First-principles data

baddeleyite-type hafnium(IV) oxide, Ta–Lu complex (Ta_Hf–Lu_Hf), defect charge -1, electron spin 1/2, point symmetry ~C1; HSE06; integrated spin density summed over all Hf sites: 0.07 electrons; integrated spin density summed over all Lu sites: 0.00 electrons; integrated spin density summed over all O sites: 0.25 electrons; integrated spin density summed over all Ta sites: 0.68 electrons